Computed values

Ag$_2$CuSiO$_4$ in I$\bar{4}$, tetragonal | AM05 | mean atomic volume 12.8 Å³/atom
ordered Ga$_{0.5}$Al$_{0.5}$P$_{0.625}$As$_{0.375}$ in Pmm2, orthorhombic | mBJ | optical absorption threshold at 10 per micron 3.284 eV | R(589 nm) 26.24 % | index of refraction at 589 nm 3.101 | Im(ñ) at 589 nm 0.001 | index of refraction at 193 nm 1.822 | Im(ñ) at 193 nm 2.836
LaTlS$_2$ in R$\bar{3}$m, rhombohedral | DFT-r2SCAN | conduction-band effective mass 1.05 m_0
LaCo$_4$Si in Cmmm, orthorhombic | DFT-r2SCAN (remark: doubtful) | R(589 nm) 61.02 % | index of refraction at 589 nm 2.643 | Im(ñ) at 589 nm 3.722 | index of refraction at 193 nm 1.578 | Im(ñ) at 193 nm 1.870